Calculated properties

Calculations on a neutral Ni vacancy (site 1 of 2) in HfTaNi6 (P-6m2) (24-atom cell, from the pure elements) with r2SCAN-L (remark: doubtful: it includes the strain energy of another functional's geometry) yield a defect formation energy of 1.65 eV.
Calculations on the neutral cadmium vacancy (V_Cd) (site 1 of 3) in Cd3ZnTe4 (No. 6) (32-atom cell, from the pure elements) with SevenNet-l3i5 (machine-learned potential) yield a defect formation energy of 1.43 eV.